Within DFT-PBEsol, the (10-10) surface of HfAu2Al (P63/mmc) (11.4 Å film) is found to have a work function of 4.28 eV.
The (110) surface of CoPt2Ge4 (C2/m) (9.5 Å film) was studied in DFT-PBEsol, where its work function equals 4.66 eV.
Within BLYP, the (100) surface plane of W-Mo-Al compound WMo2Al8 (C2/m) (13.5 Å slab) is found to have a work function of 3.44 eV.
A (100) film of ScHfIr2 (about 9 Å thick ({110} on the underlying cubic axes), with Pt for the outermost Ir) was studied in DFT-PBEsol, where its work function equals 4.01 eV.